Calculations on a C atom (bonded to 3 H and N; C-N 1.43 Å) of intact adsorbed W(NtBu)2(NMe2)2 on bare C54-TiSi2(001) (coverage 0.64 per nm²) with r2SCAN+rVV10 (remark: the thin slab distorts; the surface is metastable, as it has a lower form; partly dissociated, with a bond stretched by over 18%; a bond of the surface opens) yield a min. C-H bond distance of 1.10 Å, a largest bonded C–H distance of 1.13 Å and a height along the surface normal, measured from the adsorbate-free slab's topmost heavy atom of 2.7 Å. Calculations on a C atom (bonded to 3 H and C) of intact adsorbed Pt(MeCp)Me3 on bare (101̄0) face of GaN (coverage = 1.01/nm2) with r2SCAN+rVV10 (remark: partly dissociated, with a bond stretched by over 18%; at best metastable, as a reacted form is lower) yield a min. C-H bond distance of 1.09 Å, a largest bonded C–H distance of 1.10 Å, a r(C-C) of 1.49 Å and a height along the surface normal, measured from the adsorbate-free slab's topmost heavy atom of 3.2 Å.